DFT results

Compound & Space group & Case & Method & Remark & Result \\
\hline
Sr2ZnMoO6 & I4/m & holes & r2SCAN + spin-orbit coupling & - & 900 K Seebeck coefficient when doped to 1e+18 carriers per cubic centimeter 835 uV/K; 900 K Seebeck coefficient when doped to 1e+19 carriers per cubic centimeter 636 uV/K; 900 K Seebeck coefficient when doped to 1e+20 carriers per cubic centimeter 438 uV/K; 900 K Seebeck coefficient when doped to 1e+21 carriers per cubic centimeter 240 uV/K \\
tetragonal barium zirconium titanium oxide Ba8ZrTi7O24 & I4mm & conduction electrons & r2SCAN + spin-orbit coupling & - & 900 K Seebeck coefficient when doped to 1e+18 carriers per cubic centimeter -630 uV/K; 900 K Seebeck coefficient when doped to 1e+19 carriers per cubic centimeter -432 uV/K; 900 K Seebeck coefficient when doped to 1e+20 carriers per cubic centimeter -236 uV/K; 900 K Seebeck coefficient when doped to 1e+21 carriers per cubic centimeter -82 uV/K \\
triclinic B6O16Si2Sr3 & P-1 & mobile holes (h⁺) & HSE06 + spin-orbit coupling & The holes are so heavy that they may hop rather than move in bands, which the calculation assumes & 900 K Seebeck coefficient when doped to 1e+18 carriers per cubic centimeter 829 uV/K; 900 K Seebeck coefficient when doped to 1e+19 carriers per cubic centimeter 630 uV/K; 900 K Seebeck coefficient when doped to 1e+20 carriers per cubic centimeter 432 uV/K; 900 K Seebeck coefficient when doped to 1e+21 carriers per cubic centimeter 231 uV/K \\
tetragonal GeIn2MgN4 & I-42m & conduction electrons & r2SCAN + spin-orbit coupling & - & 900 K Seebeck coefficient when doped to 1e+18 carriers per cubic centimeter -397 uV/K; 900 K Seebeck coefficient when doped to 1e+19 carriers per cubic centimeter -209 uV/K; 900 K Seebeck coefficient when doped to 1e+20 carriers per cubic centimeter -75 uV/K \\
orthorhombic barium aluminum oxide Ba2Al2O5 & Imma & mobile holes (h⁺) & HSE06 + spin-orbit coupling & - & 900 K Seebeck coefficient when doped to 1e+18 carriers per cubic centimeter 817 uV/K; 900 K Seebeck coefficient when doped to 1e+19 carriers per cubic centimeter 618 uV/K; 900 K Seebeck coefficient when doped to 1e+20 carriers per cubic centimeter 420 uV/K; 900 K Seebeck coefficient when doped to 1e+21 carriers per cubic centimeter 223 uV/K \\
6H-CSi & P63mc & mobile holes (h⁺) & HSE06 + spin-orbit coupling & - & 900 K Seebeck coefficient when doped to 1e+18 carriers per cubic centimeter 732 uV/K; 900 K Seebeck coefficient when doped to 1e+19 carriers per cubic centimeter 534 uV/K; 900 K Seebeck coefficient when doped to 1e+20 carriers per cubic centimeter 337 uV/K; 900 K Seebeck coefficient when doped to 1e+21 carriers per cubic centimeter 155 uV/K \\
In3AlF6 & Fmmm & electrons & r2SCAN + spin-orbit coupling & - & 900 K Seebeck coefficient when doped to 1e+18 carriers per cubic centimeter -686 uV/K; 900 K Seebeck coefficient when doped to 1e+19 carriers per cubic centimeter -494 uV/K; 900 K Seebeck coefficient when doped to 1e+20 carriers per cubic centimeter -297 uV/K; 900 K Seebeck coefficient when doped to 1e+21 carriers per cubic centimeter -110 uV/K \\
antiperovskite Sc3AlC & Pm-3m & holes & r2SCAN + spin-orbit coupling & The undoped crystal's own electrons and holes change the coefficient by 10 μV/K or more up to 10²⁰ per cm³ at 300 K, up to 10²¹ at 600 K and up to 10²¹ at 900 K, and the second set's often at heavier doping and lower temperature too. Those values, of which some even have their sign reversed, hang on the overlap, and on giving electrons and holes the same relaxation time. r2SCAN can close a real gap. HSE06 gives these bands no gap & 900 K Seebeck coefficient when doped to 1e+18 carriers per cubic centimeter -22 uV/K; 900 K Seebeck coefficient when doped to 1e+19 carriers per cubic centimeter -21 uV/K; 900 K Seebeck coefficient when doped to 1e+20 carriers per cubic centimeter -10 uV/K; 900 K Seebeck coefficient when doped to 1e+21 carriers per cubic centimeter 81 uV/K \\
orthorhombic barium titanium sulfide Ba2TiS4 & Pnma & conduction electrons & r2SCAN + spin-orbit coupling & - & 900 K Seebeck coefficient when doped to 1e+18 carriers per cubic centimeter -731 uV/K; 900 K Seebeck coefficient when doped to 1e+19 carriers per cubic centimeter -533 uV/K; 900 K Seebeck coefficient when doped to 1e+20 carriers per cubic centimeter -338 uV/K; 900 K Seebeck coefficient when doped to 1e+21 carriers per cubic centimeter -162 uV/K \\
cubic GeO3Sr & Pm-3m & conduction electrons & HSE06 + spin-orbit coupling & - & 900 K Seebeck coefficient when doped to 1e+18 carriers per cubic centimeter -431 uV/K; 900 K Seebeck coefficient when doped to 1e+19 carriers per cubic centimeter -239 uV/K; 900 K Seebeck coefficient when doped to 1e+20 carriers per cubic centimeter -86 uV/K \\
TlSe-type In0.5Ga0.5Te & - & mobile holes (h⁺) & HSE06 + spin-orbit coupling & - & 900 K Seebeck coefficient when doped to 1e+18 carriers per cubic centimeter -4 uV/K; 900 K Seebeck coefficient when doped to 1e+19 carriers per cubic centimeter 13 uV/K; 900 K Seebeck coefficient when doped to 1e+20 carriers per cubic centimeter 104 uV/K \\
rhombohedral zinc indium arsenide Zn4InAs3 & R-3m & mobile holes (h⁺) & HSE06 + spin-orbit coupling & - & 900 K Seebeck coefficient when doped to 1e+18 carriers per cubic centimeter -18 uV/K; 900 K Seebeck coefficient when doped to 1e+19 carriers per cubic centimeter -18 uV/K; 900 K Seebeck coefficient when doped to 1e+20 carriers per cubic centimeter -15 uV/K; 900 K Seebeck coefficient when doped to 1e+21 carriers per cubic centimeter 12 uV/K \\